DFT results

In2Ag2SnSb (space group #99)
functional: HSE06
calculated bandgap: 0.00 eV

PdGa (space group #62)
functional: PBEsol
calculated bandgap: 0.00 eV

MgCuAl4 (space group C2/m)
functional: HSE06
calculated bandgap: 0.00 eV

ScFClI (space group #160)
functional: HSE06+D3(BJ)
calculated bandgap: 2.60 eV

GeSi2 (space group #74), -1% (001) biaxial strain
functional: GFN1-xTB (tight binding)
calculated bandgap: 0.25 eV

Ba2Mg2As2O (space group #194)
functional: PBEsol
calculated bandgap: 1.06 eV

Pt2Mo-type VNi2 (space group Immm), -1.6% biaxial strain in the (010) plane
functional: HSE06
calculated bandgap: 0.00 eV

KLi2As (space group #166), lattice fixed to that of KLi2P
functional: PBEsol+D3
calculated bandgap: 0.34 eV

NbAuLi (space group #67), pressurized to 3 GPa
functional: HISS
calculated bandgap: 0.00 eV

GdScO3 (space group Pnma)
functional: B1WC
calculated bandgap: 5.73 eV

ordered Cd0.2Zn0.8S0.8Se0.2 (space group #160)
functional: HSE06
calculated bandgap: 1.81 eV

chalcostibite CuSbS2 (space group Pnma)
functional: TM
calculated bandgap: 0.79 eV
expt.: optical gap 1.5 eV (surface oxidised to antimony oxide, optical measurements)

carborundum (space group #187), pressurized to 1 GPa
functional: HSE06
calculated bandgap: 2.48 eV
expt.: SiC (4H, P63mc) at ambient pressure: band gap 3.23 eV (approximate)

Ca4BiTe2I (space group I4/mmm)
functional: HLE16
calculated bandgap: 1.61 eV

RbGeSbBr6 (space group #149), +2% uniaxial deformation along [0001]
functional: PBEsol
calculated bandgap: 2.57 eV

HfZrO4 (space group P2/c)
functional: HSEsol
calculated bandgap: 5.69 eV